Calculated properties

## magnesium zinc selenide MgZn3Se4 (space group No. 215), interchange of one Mg atom and one Zn atom, charge: 0
r2SCAN results
energy required to interchange two atoms on nearby lattice sites: -0.05 eV